DFT results

* tetragonal Zn₂Ba₂OSe₂F₂ in I4/mmm, No. 139: r2SCAN+D4 lowest q = 0 optical phonon frequency ν_opt (minus sign if imaginary) 38.39 cm⁻¹, average ε_∞ 4.834, polarization-averaged long-wavelength refractive index 2.199, birefringence Δn (n_e − n_o) -0.218
* rhombohedral In₄Se₃S in R3m, No. 160, under 0.5 GPa pressure: rVV10 lowest q = 0 optical phonon frequency ν_opt (minus sign if imaginary) 21.80 cm⁻¹
* Sc2TiZn in P4/mmm: PET-MAD-S 1.6 (machine-learned potential) lowest q = 0 optical phonon frequency ν_opt (minus sign if imaginary) 146.9 cm⁻¹
* orthorhombic MgCaTe₂ in Cmcm, No. 63: PET-OMAD-S+D3(BJ) (machine-learned potential) lowest q = 0 optical phonon frequency ν_opt (minus sign if imaginary) 38.65 cm⁻¹
* Ga4Se3S in P63mc, +2.4% biaxial strain in the (0001) plane: r2SCAN+D3(BJ) lowest q = 0 optical phonon frequency ν_opt (minus sign if imaginary) 13.04 cm⁻¹
* tetragonal CuNi₂Co in P4/mmm, No. 123, at the lattice parameters of CoPt₂Cu: SevenNet-0 (machine-learned potential) lowest q = 0 optical phonon frequency ν_opt (minus sign if imaginary) 62.30 cm⁻¹
* tetragonal SnNiCuAgTe₄ in I4̄, No. 82: MACE-MPA-0 (machine-learned potential) lowest q = 0 optical phonon frequency ν_opt (minus sign if imaginary) 46.26 cm⁻¹
* hexagonal Al₂Ti in P6₂22, No. 180, at the lattice parameters of TiSi₂: GGA-PBEsol lowest q = 0 optical phonon frequency ν_opt (minus sign if imaginary) -151.5 cm⁻¹
* Cs2K2Mg4SbAs3 in I4mm: PET-OMat-S (machine-learned potential) lowest q = 0 optical phonon frequency ν_opt (minus sign if imaginary) 48.49 cm⁻¹
* SbTe3 in P4/mmm: N12 lowest q = 0 optical phonon frequency ν_opt (minus sign if imaginary) 10.62 cm⁻¹
* LaCuSeTe in R-3m: GGA-PBEsol lowest q = 0 optical phonon frequency ν_opt (minus sign if imaginary) 38.31 cm⁻¹
* trigonal Cd₃ZnTe₄ in P3m1, No. 156: GGA-PBEsol lowest q = 0 optical phonon frequency ν_opt (minus sign if imaginary) 24.14 cm⁻¹
* tetragonal Zr₂BiKO₆ in P4mm, No. 99, at the lattice parameters of KBiTi₂O₆: GGA-PBEsol lowest q = 0 optical phonon frequency ν_opt (minus sign if imaginary) -98.69 cm⁻¹
* GeS2 in I-42d, -1.5% biaxial strain in the (001) plane: HISS lowest q = 0 optical phonon frequency ν_opt (minus sign if imaginary) 105.1 cm⁻¹
* tetragonal Pt₂HfMgSr in I4̄m2, No. 119: HSE lowest q = 0 optical phonon frequency ν_opt (minus sign if imaginary) 93.71 cm⁻¹
* TiSn2Se6 in C2/m, on the lattice of HfSn2Se6: rVV10 lowest q = 0 optical phonon frequency ν_opt (minus sign if imaginary) -103.1 cm⁻¹
* tetragonal Ta₂Se in P4/nmm, No. 129, +2.4% axial strain in the [100] direction: optB88-vdW lowest q = 0 optical phonon frequency ν_opt (minus sign if imaginary) 42.47 cm⁻¹
* CdZnSn2As4 in I-4, at 6 GPa: r²SCAN lowest q = 0 optical phonon frequency ν_opt (minus sign if imaginary) 41.30 cm⁻¹
* tetragonal AlMg₂NaS₄ in I4̄2m, No. 121, (100) plane strained biaxially by -1.2%: r²SCAN lowest q = 0 optical phonon frequency ν_opt (minus sign if imaginary) 114.8 cm⁻¹, average ε_∞ 3.752, polarization-averaged long-wavelength refractive index 1.937
* cubic Al₂Pd in Fm3̄m, No. 225, (001) plane strained biaxially by +3.6%: LDA lowest q = 0 optical phonon frequency ν_opt (minus sign if imaginary) 226.5 cm⁻¹
* trigonal In₄P₃As in P3m1, No. 156, +2.4% axial strain in the [0001] direction: r²SCAN lowest q = 0 optical phonon frequency ν_opt (minus sign if imaginary) 41.39 cm⁻¹
* tetragonal RuSrP in P4/nmm, No. 129, (001) plane strained biaxially by -0.8%: SevenNet-0 (machine-learned potential) lowest q = 0 optical phonon frequency ν_opt (minus sign if imaginary) 55.43 cm⁻¹
* rhombohedral Li₂NaP in R3m, No. 160: PET-OMat-S (machine-learned potential) lowest q = 0 optical phonon frequency ν_opt (minus sign if imaginary) 108.6 cm⁻¹, direction-averaged lattice contribution to the thermal conductivity at 300 K 2.386 W m⁻¹ K⁻¹, phonon thermal conductivity perpendicular to the c-axis at 300 K 2.745 W m⁻¹ K⁻¹, κ_L along the c axis at 300 K 1.667 W m⁻¹ K⁻¹, lattice thermal conductivity (κ_xx + κ_yy + κ_zz)/3 at 300 K with one isotope per element 2.413 W m⁻¹ K⁻¹
* rhombohedral AgMgCl₃ in R3̄, No. 148, (0001) plane strained biaxially by +4.5%: LDA lowest q = 0 optical phonon frequency ν_opt (minus sign if imaginary) 23.47 cm⁻¹, average ε_∞ 3.789, polarization-averaged long-wavelength refractive index 1.946, birefringence Δn (n_e − n_o) -0.083
* orthorhombic TeO₃ in Pnnm, No. 58: r2SCAN+D3(BJ) lowest q = 0 optical phonon frequency ν_opt (minus sign if imaginary) 78.74 cm⁻¹
* trigonal ScRbSe₂ in P3̄m1, No. 164: PET-OMAD-S (machine-learned potential) lowest q = 0 optical phonon frequency ν_opt (minus sign if imaginary) 65.79 cm⁻¹
* hexagonal ZnTe in P6₄22, No. 181, +2.25% axial strain in the [0001] direction: LDA lowest q = 0 optical phonon frequency ν_opt (minus sign if imaginary) 35.91 cm⁻¹
* monoclinic Zn₂MgGe₃As₆ in C2, No. 5: r²SCAN lowest q = 0 optical phonon frequency ν_opt (minus sign if imaginary) 72.02 cm⁻¹
* trigonal Hg₃Cd₃Se₅Te in P3m1, No. 156: PET-OMat-S (machine-learned potential) lowest q = 0 optical phonon frequency ν_opt (minus sign if imaginary) 15.56 cm⁻¹
* monoclinic Pt₂ZrS₂Se₄ in Cm, No. 8: rVV10 lowest q = 0 optical phonon frequency ν_opt (minus sign if imaginary) 41.79 cm⁻¹
* Ca2La4CoNi3 in Cm, +2% biaxial strain in the (001) plane: PET-OMat-S (machine-learned potential) lowest q = 0 optical phonon frequency ν_opt (minus sign if imaginary) 49.77 cm⁻¹
* monoclinic Mo₂ZrO₈ in C2/c, No. 15, -2% axial strain in the [100] direction: GGA-PBEsol lowest q = 0 optical phonon frequency ν_opt (minus sign if imaginary) 67.44 cm⁻¹, average ε_∞ 4.905, polarization-averaged long-wavelength refractive index 2.215